First-principles data

Within HSE06 ΔSCF on r2SCAN+rVV10 geometries, a Zn atom (bonded to 2 C) of gaseous diethylzinc (ZnEt2) (free molecule) (remark: its lab check passed, but lacked some of these elements) is found to have a core-level Zn 2p3/2 binding-energy shift (relative to Zn bonded to 2 C in gaseous ZnMe2) of -0.28 eV.

The reaction Si-C + H2 → Si-H + H-C of one molecule with one Si-C bond in hydrogenated amorphous silicon carbide (SiC:H) with 42% H (modelled as Si40C44H60) (at one 1.97 Å bond picked for a low transition state, with the attacked Si bonded to 3 C and 1 Si, and the leaving C to 2 H and 2 Si at angles of 103°, 110° and 130° to the bond) was studied in transition-state theory on r2SCAN+rVV10 (remark: not checked against measurements; the glass is a bond-switching model; other bonds change too; no tunnelling or back reaction), where its log10 of the prefactor in s⁻¹ (including the zero-point term, 25 °C) equals 13.1, its log10 of the rate constant in s⁻¹ (once the molecule is beside the bond, 400 °C) equals 4.1, its log10 of the rate per bond in s⁻¹ (in equilibrium with the gas at 1 bar, 400 °C) equals -8.1, its log10 of the prefactor in s⁻¹ (including the zero-point term, 400 °C) equals 12.8, its log10 of the rate constant in s⁻¹ (once the molecule is beside the bond, 900 °C) equals 7.6 and its log10 of the rate per bond in s⁻¹ (in equilibrium with the gas at 1 bar, 900 °C) equals -1.9.